First-principles data

Ba2GdGaS5 (P-1, #2) | r²SCAN+rVV10 | main component Vzz of the EFG tensor at Gd 6.02 ×10²¹ V/m² | (Vxx − Vyy)/Vzz at the Gd site 0.40 | Gd quadrupolar coupling constant CQ (absolute value) 185 MHz | highest NQR transition frequency for Gd 94.9 MHz | main component Vzz of the EFG tensor at Ga 4.40 ×10²¹ V/m² | (Vxx − Vyy)/Vzz at the Ga site 0.93
InSbTe3 (Pnma, #62) | r²SCAN+rVV10 shifted to the HSE06 gap | refractive index na at 589 nm 4.54 | refractive index n along [010] at λ = 589 nm 5.66 | index of refraction for c-polarized light (589 nm) 4.46
Cs2PbNb6Br18 (R-3, #148) | r²SCAN+rVV10 | mean atoms-in-molecules (AIM) charge on Cs 0.85 e | mean atoms-in-molecules (AIM) charge on Pb 1.22 e | mean atoms-in-molecules (AIM) charge on Nb 1.23 e | mean atoms-in-molecules (AIM) charge on Br -0.57 e
K3In3RhO8 (R-3m, #166) | DFT (r2SCAN) | hole effective mass in the ab plane 4.3 m_0 | c-axis hole effective mass 16 m_0